Phosphorus-site antimony in Ga2AlN2P [No. 186] (1 in 6) was studied in optB88-vdW, where its near-Fermi-level density of states (DOS, window half-width ≈ 0.4 eV) equals 0.079 states/eV per atom. Within LDA, the neutral scandium vacancy (next to 2 Sc, 2 Si and 10 Zn) in Sc2Zn3Si [No. 69] (36-atom cell) is found to have a near-Fermi-level density of states (DOS, window half-width ≈ 0.4 eV) of 0.544 states/eV per atom. The neutral copper vacancy in PtPd6Cu [No. 123] (32-atom cell) was studied in MS-B86bl, where its near-Fermi-level density of states (DOS, window half-width ≈ 0.4 eV) equals 1.435 states/eV per atom. A neutral tin-on-germanium antisite defect in GeSi3C3Sn [No. 6] (32-atom cell) was studied in MS-PBEl, where its near-Fermi-level density of states (DOS, window half-width ≈ 0.4 eV) equals 0.111 states/eV per atom. A neutral cobalt-on-iron antisite defect (next to 8 Co) in Fe5Co7Pt2 [No. 12] (28-atom cell) was studied in r2SCAN, where its near-Fermi-level density of states (DOS, window half-width ≈ 0.4 eV) equals 0.635 states/eV per atom, its spin polarisation of the electronic states near the Fermi level equals -58.30 %, its M_tot per cell equals 56.21 Bohr magnetons and its largest single-site spin moment (m_max) equals 3.083 Bohr magnetons. Within PBEsol, the neutral arsenic vacancy (site 2 of 2) in La5YAs6 [No. 12] (36-atom cell) is found to have a near-Fermi-level density of states (DOS, window half-width ≈ 0.4 eV) of 0.275 states/eV per atom. The neutral calcium vacancy in Ca4MgAg3 [No. 123] (32-atom cell) was studied in HSE06, where its near-Fermi-level density of states (DOS, window half-width ≈ 0.4 eV) equals 0.558 states/eV per atom. LaIrRhSnP [P4/nmm] was studied in r2SCAN, where its near-Fermi-level density of states (DOS, window half-width ≈ 0.4 eV) equals 0.424 states/eV per atom.